First-principles data

| compound | space group | method | result |
|---|---|---|---|
| Mn2InCr3Se8 | R-3m | DFT (r2SCAN) | effective density of states in the valence band at room temperature 4.3e+19 cm⁻³; splitting between the top valence band and the next same-spin band 0.00 eV; magnitude of the VBM offset between spin channels 0.89 eV |
| PbMnBr6 | P-31m | r2SCAN+U+rVV10 | effective density of states in the valence band at room temperature 4.2e+19 cm⁻³; splitting between the top valence band and the next same-spin band 0.18 eV; magnitude of the VBM offset between spin channels 0.05 eV |
| CrVO4 | C2/m | r2SCAN+U | effective density of states in the valence band at room temperature 3.6e+19 cm⁻³; splitting between the top valence band and the next same-spin band 0.22 eV; magnitude of the VBM offset between spin channels 1.51 eV |
| Ca2SnVO6 | P2_1/c | r2SCAN+U | effective density of states in the valence band at room temperature 3.3e+20 cm⁻³; splitting between the top valence band and the next same-spin band 0.04 eV; magnitude of the VBM offset between spin channels 1.62 eV |
| titanium(III) fluoride | C2/c | r2SCAN+U | effective density of states in the valence band at room temperature 1.2e+21 cm⁻³; splitting between the top valence band and the next same-spin band 0.00 eV |
| Y3Mn2Sb3O14 | R-3m | r2SCAN+U | effective density of states in the valence band at room temperature 1.1e+21 cm⁻³; splitting between the top valence band and the next same-spin band 0.00 eV; magnitude of the VBM offset between spin channels 0.76 eV |
| K2Cu(CO3)2 | Fdd2 | DFT (r2SCAN) | effective density of states in the valence band at room temperature 1.1e+21 cm⁻³; splitting between the top valence band and the next same-spin band 0.00 eV; magnitude of the VBM offset between spin channels 0.26 eV |
| K3Tl3NiF8 | R-3m | r2SCAN+U | effective density of states in the valence band at room temperature 3.4e+20 cm⁻³; splitting between the top valence band and the next same-spin band 0.00 eV; magnitude of the VBM offset between spin channels 0.14 eV |
| Pr2MgIrO6 | P2_1/c | DFT (r2SCAN) | effective density of states in the valence band at room temperature 1.8e+20 cm⁻³; splitting between the top valence band and the next same-spin band 0.00 eV; magnitude of the VBM offset between spin channels 0.12 eV |
| KVCl5 | Imm2 | r2SCAN+U+rVV10 | effective density of states in the valence band at room temperature 5.6e+20 cm⁻³; splitting between the top valence band and the next same-spin band 0.31 eV; magnitude of the VBM offset between spin channels 0.39 eV |
| K4CdPu3O12 | Im-3m | DFT (r2SCAN) | effective density of states in the valence band at room temperature 3.3e+19 cm⁻³; splitting between the top valence band and the next same-spin band 0.26 eV; magnitude of the VBM offset between spin channels 1.13 eV |
| Eu2Si5N8 | Pmn2_1 | DFT (r2SCAN) | effective density of states in the valence band at room temperature 1.7e+21 cm⁻³; splitting between the top valence band and the next same-spin band 0.00 eV; magnitude of the VBM offset between spin channels 2.56 eV |
| Eu2GeRuO8 | P1 | DFT (r2SCAN) | effective density of states in the valence band at room temperature 4.3e+20 cm⁻³; splitting between the top valence band and the next same-spin band 0.07 eV; magnitude of the VBM offset between spin channels 0.73 eV |
| lithium gadolinium tetraphosphate | C2/c | DFT (r2SCAN) | effective density of states in the valence band at room temperature 9.4e+20 cm⁻³; splitting between the top valence band and the next same-spin band 0.00 eV; magnitude of the VBM offset between spin channels 0.04 eV |
| NaEuAlH6 | F-43m | DFT (r2SCAN) | effective density of states in the valence band at room temperature 7.8e+19 cm⁻³; splitting between the top valence band and the next same-spin band 0.18 eV; magnitude of the VBM offset between spin channels 2.41 eV |
| TlPb2PuCl8 | Pmmm | r2SCAN+rVV10 | effective density of states in the valence band at room temperature 4e+20 cm⁻³; splitting between the top valence band and the next same-spin band 0.26 eV; magnitude of the VBM offset between spin channels 0.93 eV |